RPBE//rev-vdW-DF2 predicts that SiHCH$_3$* on Si-terminated C54-TiSi$_2$(111) (remark: the same calculation in rev-vdW-DF2 missed its lab check) has a ΔE$_f$ (vs. CH$_4$(g), SiH$_4$(g), H$_2$(g)) of 0.35 eV. HISS gives interstitial F in loosely packed, low-density amorphous InGaZnO$_4$ (4.75 g/cm³) (fluoride site in the -1 state, F bound to 2 In (2.17, 2.25 Å), E$_F$ at the CB edge, ref. ½F$_2$) (remark: a learned potential made the glass; not checked against measurements; one site in one model) a formation energy at charge -1 of -3.77 eV. rev-vdW-DF2 gives Hf(NH)F4(ads) on HfN(100) with Hf/N termination (remark: this method missed its lab check; the program warned about an electronic state) an energy of formation from Hf(s), HF(g), NH$_3$(g) and H$_2$(g) of -11.74 eV. optB88-vdW//rev-vdW-DF2 gives Rh(C2H4)Cp adsorbed on Al/Rh-terminated RhAl(110) (remark: the same calculation in rev-vdW-DF2 missed its lab check) a formation energy E$_f$ with respect to solid rhodium and gaseous CH$_4$ and H$_2$ of 6.82 eV. optB88-vdW//rev-vdW-DF2 predicts that Si-terminated IrSi(011) slab (axes b < a < c) carrying adsorbed Ir(C$_2$H$_4$)$_2$ (remark: the same calculation in rev-vdW-DF2 missed its lab check) has a formation energy E$_f$ with respect to solid iridium and gaseous CH$_4$ and H$_2$ of 2.86 eV. optB88-vdW//rev-vdW-DF2 predicts that SiBr adsorbed on the Si-terminated NbSi$_2$(10$\bar{1}$2) surface (remark: the same calculation in rev-vdW-DF2 missed its lab check) has a ΔE$_f$ (vs. SiH$_4$(g), HBr(g), H$_2$(g)) of -1.62 eV. RPBE//rev-vdW-DF2 gives AlH(CH$_3$)$_2$I adsorbed at the Al-terminated γ-TiAl(110) surface (remark: the same calculation in rev-vdW-DF2 missed its lab check; an adsorbate has partly split; some starts fell apart, so it may be short-lived) an energy of formation from Al(s), CH$_4$(g), HI(g) and H$_2$(g) of 0.12 eV. rev-vdW-DF2 predicts that Ta(CH3O)3N adsorbed on the nitrogen-terminated (10-11) face of epsilon-phase TaN (remark: this method missed its lab check) has a formation energy referenced to solid Ta and gas-phase CH$_4$, H$_2$O, NH$_3$ and H$_2$ of -3.38 eV. RPBE//rev-vdW-DF2 predicts that CoCp adsorbed on Co/Si-terminated CoSi(100) precovered with 13.7 Si per nm² (simulation cell of 1.17 nm² in the surface plane) (remark: the same calculation in rev-vdW-DF2 missed its lab check on clean surfaces) has a formation energy E$_f$ with respect to solid cobalt and gaseous CH$_4$ and H$_2$ of 5.62 eV and a change in adsorption energy relative to the clean surface (positive = weaker binding) of -0.10 eV. DD-PBE0 gives interstitial O in amorphous Ga2O3 (at a site where it rests at charge 0 as a peroxide ion, with O bonded to Ga at 1.95 Å, Ga at 1.97 Å, and O bonded to Ga at 1.91 Å, Ga at 2.03 Å, Fermi level at the conduction band minimum, against ½O2) (remark: a learned potential made the glass; not checked against measurements, and a related check on crystals missed; a single hole may be bound too weakly; one site in one model) a formation energy at charge -1 of -0.85 eV. RPBE//rev-vdW-DF2 gives RuH$_2$ adsorbed at the Ru/Si-terminated (110) face of CsCl-type RuSi (remark: the same calculation in rev-vdW-DF2 missed its lab check) a formation energy from bulk Ru and gaseous H$_2$ of 0.84 eV. rev-vdW-DF2 gives atomic H adsorbed on Al-terminated RuAl(100) precovered with 9.3 Al per nm² (1.07 nm² cell) (remark: this method missed its lab check on clean surfaces) an energy of formation from H$_2$(g) of -0.09 eV and a change in adsorption energy relative to the clean surface (positive = weaker binding) of 0.11 eV. r2SCAN+rVV10//rev-vdW-DF2 predicts that O atom adsorbed on Mo(110) at an O precoverage of 8.0 nm⁻² (simulation cell of 1.12 nm² in the surface plane) (remark: the same calculation in rev-vdW-DF2 missed its lab check on clean surfaces) has an E$_{form}$ using H$_2$O gas and H$_2$ gas as references of -1.45 eV and a change in adsorption energy relative to the clean surface (positive = weaker binding) of 0.46 eV. RPBE//rev-vdW-DF2 gives SiIOC(CH3)(CHC(CH3)(O)) adsorbed on Si-terminated MnP-type RhSi(011) (axes b < a < c) (remark: the same calculation in rev-vdW-DF2 missed its lab check) a formation energy with gas-phase CH$_4$, H$_2$O, SiH$_4$, HI and H$_2$ molecules as reference of 4.04 eV. r2SCAN+rVV10//rev-vdW-DF2 predicts that adsorbed SiSiSi on Ru(10$\bar{1}$5) (remark: the same calculation in rev-vdW-DF2 missed its lab check; an adsorbate's atoms are at most weakly bonded to each other; some starts fell apart, so it may be short-lived) has an E$_{form}$ using SiH$_4$ gas and H$_2$ gas as references of -6.79 eV. DFT-r2SCAN predicts that an interstitial O2 molecule in amorphous In-Ga oxide (In:Ga = 1:2) (mean over sites beside voids, Fermi level at the conduction band minimum, against O2 gas) (remark: a learned potential made the glass; not checked against measurements, and a related check on crystals missed; without dispersion) has a formation energy at charge 0 of 1.07 eV, a formation energy at charge -1 of 0.31 eV and a formation energy at charge -2 of -0.13 eV. r2SCAN+rVV10//rev-vdW-DF2 predicts that CH$_2$NC(CH$_3$)NC/δ-Ni$_2$Si(100) (Ni-terminated, axes b < a < c) (remark: the same calculation in rev-vdW-DF2 missed its lab check) has a ΔE$_f$ (vs. CH$_4$(g), NH$_3$(g), H$_2$(g)) of 6.17 eV. DFT-HSE06 predicts that interstitial hydrogen near the interface between HfO$_2$ and Si(001) (0.3 Å into the Si from interface 1, the upper (001) face of Si against HfO2, bonded to 1 O at charge +1, bonded to 2 Hf at charge -1, Fermi level at the VBM of Si, against H2 molecules) (remark: one site in one model; a lower state of another sort isn't counted; not checked against measurements) has a formation energy of the defect with charge q = 0 of 1.92 eV. optB88-vdW//rev-vdW-DF2 predicts that Mo(HCl)(NH)Cl$_4$ on Mo/N-terminated β-Mo$_2$N(001) (remark: the same calculation in rev-vdW-DF2 missed its lab check) has an energy of formation from Mo(s), HCl(g), NH$_3$(g) and H$_2$(g) of -6.02 eV. RPBE//rev-vdW-DF2 predicts that NH adsorbed on CoSi$_2$(110) exposing both Co and Si atoms (remark: the same calculation in rev-vdW-DF2 missed its lab check) has an E$_{form}$ using NH$_3$ gas and H$_2$ gas as references of -0.26 eV. HISS gives Cl on O's site in amorphous In2O3 (at an O site originally bonded to In at 2.06 Å, In at 2.13 Å, In at 2.21 Å, In at 2.44 Å, Fermi level at the conduction band minimum, against ½Cl2 and ½O2) (remark: a learned potential made the glass; not checked against measurements; one site in one model) a formation energy at charge +1 of 1.74 eV. DFT-r2SCAN predicts that a-In-Ga-Zn-O (In:Ga:Zn = 1:4:1) containing an O_i defect (site whose q = 0 relaxed structure is a peroxide, Ga–O distances 1.95 and 2.09 Å to one O and 1.92 and 1.96 Å to its partner, n-type limit with E$_F$ at the CBM, ½O$_2$ reservoir) (remark: a learned potential made the glass; not checked against measurements, and a related check on crystals missed; one site in one model) has a formation energy at charge 0 of 1.19 eV and a formation energy at charge -2 of -1.40 eV. DFT-r2SCAN predicts that interstitial N$_2$ in amorphous In-Ga-O (In:Ga = 1:5) (void-adjacent site where it sits as molecular N$_2$ in charge state 0, neither N bonded to a metal, E$_F$ at the CBM, relative to N$_2$ gas) (remark: a learned potential made the glass; not checked against measurements; without dispersion; one site in one model) has a formation energy at charge 0 of 1.03 eV. HISS gives an H-occupied O vacancy in amorphous In-Zn oxide with In:Zn = 2:1 (site mean, E$_F$ set to the CBM, μ values = ½E(O$_2$) and ½E(H$_2$)) (remark: a learned potential made the glass; not checked against measurements; some of its traps are shallow in r2SCAN, and may ionise in a larger cell) a formation energy at charge -1 of 4.62 eV. DD-PBE0 predicts that a-In-Ga-Zn-O (In:Ga:Zn = 2:1:3) containing an F_i defect (at a site where it rests at charge -1 as a fluoride ion, with F bonded to Zn at 2.06 Å, In at 2.19 Å, Zn at 2.44 Å, In at 2.54 Å, Fermi level at the conduction band minimum, against ½F2) (remark: a learned potential made the glass; not checked against measurements; one site in one model) has a formation energy at charge -1 of -3.28 eV. rev-vdW-DF2 predicts that Ni(CO)$_2$ adsorbed on NiSi(111) exposing both Ni and Si atoms (remark: this method missed its lab check) has an energy of formation from Ni(s), CH$_4$(g), H$_2$O(g) and H$_2$(g) of 2.47 eV. rev-vdW-DF2 gives W(110) with adsorbed AlCl2 (remark: this method missed its lab check; a pose with a barely broken bond is lower; some starts fell apart, so it may be short-lived) a formation energy E$_f$ with respect to solid aluminum and gaseous HCl and H$_2$ of -3.80 eV. rev-vdW-DF2 gives a cyclo[CCHCHCHCH] adsorbate on tetragonal MoSi$_2$(112) with Si termination (remark: this method missed its lab check) an E$_{form}$ using CH$_4$ gas and H$_2$ gas as references of 5.39 eV. DFT-HSE06 predicts that N occupying the oxygen site in amorphous 3:2:1 In-Ga-Zn oxide (Fermi level at E$_c$, reference states 1/2 N$_2$ and 1/2 O$_2$, first shell of the O site before defect formation: Ga 1.91 Å, In 2.17 Å, In 2.21 Å, Zn 2.24 Å) (remark: a learned potential made the glass; not checked against measurements, and a related check on crystals missed; a single hole may be bound too weakly; one site in one model) has a formation energy at charge 0 of 4.70 eV. DD-PBE0 gives substitutional F on the O site in amorphous Ga-Zn-O (Ga:Zn = 2:1) (O site, originally CN = 3 with r(O–Ga) = 1.84, 1.86, 1.89 Å, E$_C$ − E$_F$ = 0, w.r.t. ½F$_2$ and ½O$_2$) (remark: a learned potential made the glass; not checked against measurements; one site in one model; includes a lasting rearrangement of the glass) a formation energy at charge -1 of 1.07 eV. HSE06 (relaxed in HSE06) gives Cl occupying the oxygen site in amorphous 1:1:2 In-Ga-Zn oxide (at an O site originally bonded to In at 2.04 Å, Zn at 2.07 Å, Zn at 2.10 Å, In at 2.17 Å, Fermi level at the conduction band minimum, against ½Cl2 and ½O2) (remark: a learned potential made the glass; not checked against measurements; one site in one model; includes a lasting rearrangement of the glass) a formation energy at charge +1 of 0.86 eV and a formation energy at charge -1 of 1.58 eV. DD-PBE0 gives interstitial O$_2$ in a-InGaZnO with In:Ga:Zn = 5:1:6 (void-adjacent site, q = 0 geometry: triplet O$_2$, no metal bond on one O, d(O–In) = 2.60 Å for the other, E$_F$ = E$_{CBM}$, referenced to gas-phase O$_2$) (remark: a learned potential made the glass; not checked against measurements, and a related check on crystals missed; without dispersion; one site in one model) a formation energy at charge 0 of 1.28 eV, a formation energy at charge -1 of 0.29 eV and a formation energy at charge -2 of -0.23 eV.